With HSE06 on r2SCAN geometries, we obtain for a Zn atom (neighbours O at 1.88, 1.91 and 1.97 Å; nearest metal Ga at 2.88 Å; 2.0 Å from the defect) at an O vacancy (charge +1; the missing O was bonded to 1 Ga and 3 Zn; nearest metals Ga at 1.6 Å, Zn at 2.0 Å, Zn at 2.1 Å, Zn at 2.3 Å and Zn at 3.3 Å) in amorphous In-Ga-Zn oxide (In:Ga:Zn = 1:1:2) (remark: not checked against measurements; a learned potential made the glass; the isotropic part lacks core polarization; this form is never the stable one in HSE06) an isotropic ⁶⁷Zn hyperfine coupling of 24.4 MHz, a principal ⁶⁷Zn hyperfine value (smallest in size) of 17.2 MHz, a principal ⁶⁷Zn hyperfine value (middle in size) of 21.8 MHz and a principal ⁶⁷Zn hyperfine value (largest in size) of 34.2 MHz. Calculations on the (110) surface of NiSi2 (fluorite structure, unreconstructed, terrace ending in a whole Si-Ni-Si layer, vicinal to (111), second lowest-energy edge termination in PBEsol at midway chemical potentials, whose least coordinated atom is Ni with 4 neighbours, with 1 fewer Si atom per period than the crystal and its terraces would have) with LDA on rescaled PBEsol geometries (remark: not checked against measurements) yield a work function of 4.86 eV. With RPBE, we obtain for ruthenium on a lattice site in ferrite (Fe) (remark: this method missed its lab check) an isotropic principal value of the elastic dipole (positive if it expands the crystal) of 5.5 eV. Calculations on the surface step CH2* + O* → CH* + OH* on the (10-15) face of ruthenium with harmonic transition-state theory on RPBE//rev-vdW-DF2 yield a log10 of the forward rate constant in s⁻¹ (200 °C, per site at unit coverages) of -1.2, a log10 of the forward rate constant in s⁻¹ (300 °C, per site at unit coverages) of 1.4, a log10 of the forward rate constant in s⁻¹ (400 °C, per site at unit coverages) of 3.1 and a log10 of the backward rate constant in s⁻¹ (300 °C, per site at unit coverages) of -0.1. Calculations on the aqueous cleavage of the Ge-Si bond of GeHF2-SiH3 (a cluster model of SiGe) by HF2⁻ (3 further explicit waters, etchant at 1 mol/L, associative path) with PBE0-D3(BJ)/SMD//B3LYP-D4 (remark: this method missed its lab check; no saddle was found, so a constrained structure stands in for it) yield a Gibbs energy of the first transition state relative to the separated reactants (Ge-F forms and H transfer, 25 °C) of 31.9 kJ/mol. With HSE06 on r2SCAN+rVV10 geometries, we obtain for titanium-doped tetragonal-phase ZrO2 (P42/nmc), doping level 6.25% of cation sites (clamped to the polar phase's (001) plane at 0% biaxial strain, in its own lowest orientation, one quasi-random Zr30Ti2O64 cell) (remark: not checked against measurements) a theoretical band gap (counting any defect levels) of 5.17 eV. With DFT (PBEsol), we obtain for randomly placed Si atoms on Ir sites in Ir in Fm-3m (12.0 per 100 lattice sites) a shortest distance from Si to the nearest Si of 2.71 Å, a shortest distance from Si to the nearest Ir of 2.40 Å and a shortest distance from Ir to the nearest Ir of 2.58 Å. With PBE0-D3(BJ) on r2SCAN+rVV10 geometries, we obtain for the reaction Si-O + H2O → Si-OH + H-O of one molecule with one Si-O bond in OSG (SiCOH) with a Si-CH2-Si to Si-O-Si ratio of 1:3 (Si32C16O48H32 cell) (at one 1.64 Å bond picked as typical, with the attacked Si bonded to 2 O and 2 C, and the leaving O to 2 Si at an angle of 131° to the bond) (remark: the same calculation in r2SCAN+rVV10 missed its lab check on reaction energies; the glass is a bond-switching model) a reaction energy (from the free gas and the empty glass, negative if favourable) of 0.93 eV. Calculations on a free pair of neutral argon and bismuth atoms (lowest electronic state found, relative to the separate atoms) with scalar-relativistic MP2 (remark: not checked against measurements) yield an interaction energy (0.4 Å apart) of 4067.9 eV, an interaction energy (0.45 Å apart) of 2898.4 eV, an interaction energy (0.5 Å apart) of 2125.0 eV, an interaction energy (0.6 Å apart) of 1223.4 eV, an interaction energy (0.7 Å apart) of 731.4 eV and an interaction energy (0.8 Å apart) of 451.5 eV. With r2SCAN + Landauer transport, we obtain for the B20 CoSi(001) / 4 atomic planes of hcp Ru(0001) / B20 CoSi(001) junction (listed from the bottom up, matched at 5:15:5 surface cells, strained by up to 1.7%, each crystal's close-packed rows turned from the last one's by 3° then 3°) (remark: this method missed its lab check on sharp joins of pure metals; an idealized interface; sensitive to the cell, as the crystal has few channels) a specific resistance of 49.9 fΩ m², a mean electron reflection probability of 76.5 % and a Landauer conductance per area of 0.01533 ×10¹⁵ S/m². With ωB97X-D3(BJ), we obtain for an intermediate in the gas-phase reaction Ir(CH2CHCH2)(CO)3 + SiH4 → Ir(SiH3)(CO)3 + CH3CHCH2 (singlet, whose only reacting bonds are the old Ir-C and the new Ir-Si) a H-C distance (bond that the reaction forms) of 2.61 Å and a H-C Mayer bond order (bond that the reaction forms) of 0.03. With optB88-vdW//rev-vdW-DF2, we obtain for H elimination from cyclo[CH2CH2CH2CHCHCH]* on Ni(111) to give chd* + H* (chd: 1,3-cyclohexadiene) (remark: not checked against measurements) a reaction energy (each species adsorbed separately) of -0.02 eV. Calculations on substitutional aluminum on the silicon site in zircon-type HfSiO4 (charge -1, D2d symmetry) with HSE06 at r2SCAN's lattice yield a mean distance from Al to 4 O neighbours (for the defect's Al) of 1.727 Å. With r2SCAN + Kubo-Greenwood on PBEsol geometries, we obtain for antisite disorder in Al2Ca in Fd-3m (long-range order parameter 0.76, where 1 is ordered and 0 random, atoms at rest, averaged over directions) (remark: not checked against measurements) a residual resistivity of 89.0 μΩ cm. With ωB97X-D3(BJ), we obtain for gaseous CHFCl (name: chlorofluoromethyl radical) a harmonic wavenumber (mode 1 of 6 in ascending order) of 413 cm-1, a harmonic wavenumber (mode 2 of 6 in ascending order) of 716 cm-1, a harmonic wavenumber (mode 3 of 6 in ascending order) of 868 cm-1, a harmonic wavenumber (mode 4 of 6 in ascending order) of 1194 cm-1, a harmonic wavenumber (mode 5 of 6 in ascending order) of 1310 cm-1 and a harmonic wavenumber (mode 6 of 6 in ascending order) of 3203 cm-1. Calculations on an O atom (bonded to 3 Ga; 2.98 Å from the defect) at an O vacancy (charge 0; the missing O was bonded to 3 Ga; nearest metals Ga at 1.5 Å, Ga at 1.8 Å, Ga at 2.1 Å, Ga at 3.2 Å and Ga at 3.5 Å) in amorphous In-Ga oxide (In:Ga = 1:5) with DFT (r2SCAN) (remark: not checked against measurements; a learned potential made the glass; with the core hole its sign may differ) yield an initial-state O 1s binding-energy shift (relative to its element's mean in the defect-free film) of 0.55 eV and an initial-state O 1s binding-energy shift (relative to the same atom without the defect) of 0.35 eV.